Computed values

With DFT (r2SCAN), we obtain for Ga₉Hf₂Sc (P4/mmm) a plasma energy of 6.30 eV, a Fermi velocity v_F (rms) of 9.14 ×10⁵ m/s, an interconnect figure of merit ρλ of 12.5 ×10⁻¹⁶ Ω m², a min. plasma freq. of 6.27 eV, a largest intraband plasma frequency of 6.34 eV and a resistivity × MFP along the best axis of 12.3 ×10⁻¹⁶ Ω m².

With DFT (r2SCAN), we obtain for Ir₅Sc₂Si₃ (Cmc2₁) a plasma energy of 2.01 eV, a Fermi velocity v_F (rms) of 3.43 ×10⁵ m/s, an interconnect figure of merit ρλ of 44.0 ×10⁻¹⁶ Ω m², a min. plasma freq. of 0.84 eV, a largest intraband plasma frequency of 2.62 eV and a resistivity × MFP along the best axis of 27.4 ×10⁻¹⁶ Ω m².

With DFT (r2SCAN), we obtain for Ga₁₁Ag₃ (Cm) a plasma energy of 3.37 eV, a Fermi velocity v_F (rms) of 5.87 ×10⁵ m/s, an interconnect figure of merit ρλ of 27.5 ×10⁻¹⁶ Ω m², a min. plasma freq. of 2.89 eV, a largest intraband plasma frequency of 3.97 eV and a resistivity × MFP along the best axis of 21.0 ×10⁻¹⁶ Ω m².

Calculations on Nb₃CaBa₄O₁₂ (Im-3m) with DFT (r2SCAN) yield a plasma energy of 1.74 eV, a Fermi velocity v_F (rms) of 2.61 ×10⁵ m/s, an interconnect figure of merit ρλ of 43.8 ×10⁻¹⁶ Ω m² and a transport spin polarization of 81 %.

With DFT (r2SCAN), we obtain for InAuYCa (P4mm) a plasma energy of 4.49 eV, a Fermi velocity v_F (rms) of 6.17 ×10⁵ m/s, an interconnect figure of merit ρλ of 16.2 ×10⁻¹⁶ Ω m², a min. plasma freq. of 3.89 eV, a largest intraband plasma frequency of 4.76 eV and a resistivity × MFP along the best axis of 14.1 ×10⁻¹⁶ Ω m².

Calculations on Pd9ZnAl2 (P4/mmm) with DFT (r2SCAN) yield a plasma energy of 5.25 eV, a Fermi velocity v_F (rms) of 4.33 ×10⁵ m/s, an interconnect figure of merit ρλ of 9.19 ×10⁻¹⁶ Ω m², a min. plasma freq. of 4.98 eV, a largest intraband plasma frequency of 5.38 eV and a resistivity × MFP along the best axis of 8.92 ×10⁻¹⁶ Ω m².

With DFT (r2SCAN), we obtain for Ba2Ag4Ga3Al (P-4m2) a plasma energy of 4.21 eV, a Fermi velocity v_F (rms) of 5.14 ×10⁵ m/s, an interconnect figure of merit ρλ of 15.4 ×10⁻¹⁶ Ω m², a min. plasma freq. of 2.63 eV, a largest intraband plasma frequency of 4.81 eV and a resistivity × MFP along the best axis of 11.7 ×10⁻¹⁶ Ω m².

Calculations on Ru₂La₈C (C2/m) with DFT (r2SCAN) yield a plasma energy of 1.99 eV, a Fermi velocity v_F (rms) of 2.26 ×10⁵ m/s, an interconnect figure of merit ρλ of 30.7 ×10⁻¹⁶ Ω m², a min. plasma freq. of 1.62 eV, a largest intraband plasma frequency of 2.52 eV and a resistivity × MFP along the best axis of 19.9 ×10⁻¹⁶ Ω m².

Calculations on ZnMg₃Ba₄ (P4/mmm) with DFT (r2SCAN) yield a plasma energy of 3.67 eV, a Fermi velocity v_F (rms) of 5.21 ×10⁵ m/s, an interconnect figure of merit ρλ of 19.5 ×10⁻¹⁶ Ω m², a min. plasma freq. of 3.22 eV, a largest intraband plasma frequency of 3.87 eV and a resistivity × MFP along the best axis of 17.6 ×10⁻¹⁶ Ω m².

Calculations on CrTi₄C₅ (R-3m) with DFT (r2SCAN) yield a plasma energy of 3.13 eV, a Fermi velocity v_F (rms) of 3.64 ×10⁵ m/s, an interconnect figure of merit ρλ of 20.5 ×10⁻¹⁶ Ω m², a min. plasma freq. of 2.60 eV, a largest intraband plasma frequency of 3.37 eV and a resistivity × MFP along the best axis of 17.1 ×10⁻¹⁶ Ω m².

Calculations on Dy2Rh3Si5 (C2/c) with DFT (r2SCAN) yield a plasma energy of 2.22 eV, a Fermi velocity v_F (rms) of 2.77 ×10⁵ m/s, an interconnect figure of merit ρλ of 32.8 ×10⁻¹⁶ Ω m², a min. plasma freq. of 2.11 eV, a largest intraband plasma frequency of 2.37 eV and a resistivity × MFP along the best axis of 27.5 ×10⁻¹⁶ Ω m².

Calculations on Ir₆Sc₅Y (Cmmm) with DFT (r2SCAN) yield a plasma energy of 4.28 eV, a Fermi velocity v_F (rms) of 6.50 ×10⁵ m/s, an interconnect figure of merit ρλ of 19.3 ×10⁻¹⁶ Ω m², a min. plasma freq. of 3.62 eV, a largest intraband plasma frequency of 5.31 eV and a resistivity × MFP along the best axis of 10.9 ×10⁻¹⁶ Ω m².